formula; case; method; remark; result
rutile TiO2 supercell (8 formula units) with 2 Sc and 1 W substituting for Ti atoms; lowest arrangement found, stress-free, space group Imm2, the ideal rutile cell's axes a ≤ b, single domain at 0 K and fixed strain; PBEsol; "the same calculation in r2SCAN+rVV10 missed its lab check; the cell is polar, so this may be a frozen ferroelectric's response; undoped rutile TiO2 comes out much too soft"; "effective k value along c over ±1 MV/cm 124; induced polarization ΔP_c (E ∥ c, 1 MV/cm) 10.90 μC/cm²; energy-storage density W at E = 1 MV/cm (E ∥ c) 5.32 J/cm³"
anatase TiO2 with 1 Hf for Ti in 8 formula units; (101) film at +2% biaxial strain, space group P1, the ideal anatase cell's axes, single domain at 0 K and fixed strain; r²SCAN+rVV10 with PBEsol's Born charges and ε∞; "this method missed its lab check; the cell is polar, so this may be a frozen ferroelectric's response"; "cross-plane relative permittivity ε_r from the D–E chord between ±1 MV/cm 51.0; induced OOP polarization at 1 MV/cm (dielectrically stiffer sense) 4.35 μC/cm²; energy-storage density W at 1 MV/cm normal to the film in the stiffer sense 2.14 J/cm³"
Ba-doped SrTiO3 perovskite (4 Ba replacing Sr per 8 f.u.); one quasi-random cell, (001) film clamped to the lattice of SrRuO3, space group P42mc, pseudocubic axes a ≤ b, single domain at 0 K and fixed strain; LDA; "the same calculation in r2SCAN+rVV10 missed its lab check; for one orientation of the dopants; the cell is polar, so this may be a frozen ferroelectric's response; omits the quantum motion that keeps real SrTiO3 non-polar"; "cross-plane relative permittivity ε_r from the D–E chord between ±1 MV/cm 61.7; induced OOP polarization at 1 MV/cm (dielectrically stiffer sense) 4.22 μC/cm²; energy-storage density W at 1 MV/cm normal to the film in the stiffer sense 1.98 J/cm³"